Simulation summary

We ran DFT (r2SCAN) on hexagonal Ga4 Rh2 Zr3 (P-6) and found that its lattice parameter along the a axis is 6.937 angstrom, its c-axis length is 3.709 angstrom, its mass density is 8.146 g/cm³, its average distance from each atom to its closest neighbor is 2.652 angstrom, its smallest first-neighbour distance of zirconium is 2.779 angstrom and its maximum first-shell bond length around zirconium is 3.105 angstrom.

We ran DFT (r2SCAN) on monoclinic Mg2 O8 V3 (C2/m) (+1.5% (001) biaxial strain) and found that its cell volume per atom is 10.4 Å^3/atom.

We ran HSE06+D3 on triclinic C18H12F4 (P-1) (uniaxial [010] strain of +1%) and found that its maximum first-shell bond length around carbon is 1.449 angstrom and its mean transverse strain ε_trans is -0.349 %.

When MgCd3 (Pmmn) (on the lattice of MgAg3) is calculated with DFT (PBEsol), the electronic DOS in a window of about ±0.2 eV centered on the Fermi energy is 0.199 states/eV per atom.

We ran DFT (PBEsol) on orthorhombic Hg2 S5 Sn1 Zn2 (C2221) and found that its theoretical Eg (direct) is 0.794 eV.

When orthorhombic As8 In1 Pb1 Si2 Zn4 (Amm2) (uniaxial [010] strain of +2%, laterally clamped) is calculated with DFT (PBEsol), the electronic DOS in a window of about ±0.4 eV centered on the Fermi energy is 0.312 states/eV per atom, the E_strain is 2.641 meV/atom and the uniaxial stress σ (positive in tension) is 2.021 GPa.

We ran SG4 on Nb2V3Pt (Cmmm) and found that its electronic DOS in a window of about ±0.2 eV centered on the Fermi energy is 0.892 states/eV per atom.

We ran PET-OMat-S (machine-learned potential) on Mg2HgZnSeTe3 (Pmm2) and found that its cell volume per atom is 32.1 Å^3/atom.

When C28H26Ge2 (P-1) is calculated with GLLB-SC, the theoretical Eg (direct) is 1.688 eV.

We ran DFT (PBEsol) on tetragonal Mg1 Pt5 Sn1 (P4/mmm) and found that its formation energy is -0.46 eV per atom.

When trigonal Ca3 Ga1 Zn2 (P-3m1) (+1% (10-10) biaxial strain) is calculated with MACE-MPA-0 (machine-learned potential), the cell volume per atom is 25.3 Å^3/atom.

When monoclinic As1 Mg2 P3 Sn2 (C2) is calculated with DFT (PBEsol), the electron band mass is 0.11 m_e.

We ran PET-OMat-S (machine-learned potential) on Pb2CdSnS4 (P4mm) (+0.5% biaxial strain in the (001) plane) and found that its cell volume per atom is 25.4 Å^3/atom.

When trigonal S5 Te3 Ti1 V3 (P3m1) is calculated with DFT-LDA (remark: doubtful: it includes the strain energy of another functional's geometry), the formation energy is -0.92 eV per atom.

When NbPtS2Se2 (Pm) is calculated with rev-vdW-DF2, the cell volume per atom is 20.4 Å^3/atom.

When orthorhombic Ge1 Hf1 Si1 Zr1 (Pmmm) is calculated with DFT (r2SCAN), the mass density is 8.322 g/cm³, the average distance from each atom to its closest neighbor is 2.724 angstrom, the lattice parameter along the a axis is 3.782 angstrom, the b is 3.922 angstrom, the c-axis length is 4.984 angstrom and the avg. NN distance at the Hf site (12 neighbors) is 3.008 angstrom.

We ran DFT (PBEsol) on trigonal Ca1 F6 Mn1 (P312) and found that its transverse wave speed cT in a polycrystalline solid is 2.446 km s⁻¹ and its Debye temperature from elastic constants is 341.8 K.

When orthorhombic Co1 Cu1 Ni1 Ti1 (Pmmm) is calculated with EAM (force field) (remark: doubtful: it relaxed to a cell whose proportions differ from the given one's by over 8%), the lowest optical-branch frequency at the BZ center (negative for an imaginary mode) is 160.4 cm-1.

When monoclinic Rb1 Sc5 Te8 (C2/m) (uniaxial [100] strain of +2%) is calculated with MACE-MPA-0+D3(BJ) (machine-learned potential), the cell volume per atom is 30.5 Å^3/atom.

We ran HSE03 on tetragonal Ag1 La2 Tb1 (P4/mmm) and found that its net magnetic moment μ is 1.95 μ_B/atom.

We ran PBEsol+DMFT on TiCo6Al6 (Immm) (+2% biaxial strain in the (001) plane, other dimensions held) and found that its theoretical band-gap energy is 0.00 eV.

When L10 NiPt (P4/mmm) (+1.2% (100) biaxial strain) is calculated with DFT-LDA (remark: doubtful), the cell volume per atom is 12.7 Å^3/atom.

When monoclinic Ba2 Ir3 O8 (C2/m) (+2.4% (001) biaxial strain) is calculated with DFT (r2SCAN) (remark: doubtful: the average over energy may be far from the value at the Fermi level itself, and can even change the other way), the electronic DOS in a window of about ±0.4 eV centered on the Fermi energy is 0.452 states/eV per atom.

We ran optB88-vdW on CuCoSe2 (P-4m2) (remark: not the ground state) and found that its electronic DOS in a window of about ±0.2 eV centered on the Fermi energy is 1.089 states/eV per atom, its mean magnitude of the group velocity on the Fermi surface is 2.401 10⁵ m/s, its spin polarization near the Fermi level is -32.50 % and its maximum local spin moment is 1.648 Bohr magnetons.

We ran GAM on PtNi8 (I4/mmm) (remark: doubtful: it includes the strain energy of another functional's geometry) and found that its formation energy is -0.01 eV per atom.

We ran HSE12s on cubic Be5 Fe1 (F-43m) and found that its electronic DOS in a window of about ±0.2 eV centered on the Fermi energy is 0.158 states/eV per atom, its spin polarization near the Fermi level is -48.31 % and its maximum local spin moment is 2.730 Bohr magnetons.

We ran MACE-MPA-0 (machine-learned potential) on V5MoRu4 (P4/mmm) and found that its cell volume per atom is 13.8 Å^3/atom.

When LaCuSeSO8 (P3m1) is calculated with DFT (r2SCAN), the mass density is 4.302 g/cm³, the average distance from each atom to its closest neighbor is 1.696 angstrom, the lattice parameter along the a axis is 5.329 angstrom, the c-axis length is 6.930 angstrom and the avg. NN distance at the Cu site (6 neighbors) is 2.169 angstrom.

We ran rev-vdW-DF2 on alpha-Bi (+1% (10-10) biaxial strain) and found that its electronic DOS in a window of about ±0.2 eV centered on the Fermi energy is 0.120 states/eV per atom.

We ran DFT-LDA on trigonal Pt2 S3 Se3 Sn1 (P3m1) (-2.4% (0001) biaxial strain) and found that its directional harmonic mean hole mass ⟨1/mh*⟩⁻¹ is 0.573 m_e.

When LiNi2 (Fd-3m) is calculated with OFR2, the cell volume per atom is 11.8 Å^3/atom.

We ran PET-OMat-S (machine-learned potential) on trigonal Be1 Cd3 Mg2 S6 (P3m1) and found that its elastic constant C44 is 16.50 GPa, its VRH Poisson's ratio is 0.372, its polycrystalline P-wave velocity is 4.692 km s⁻¹, its transverse wave speed cT in a polycrystalline solid is 2.116 km s⁻¹ and its Debye temperature from elastic constants is 249.1 K.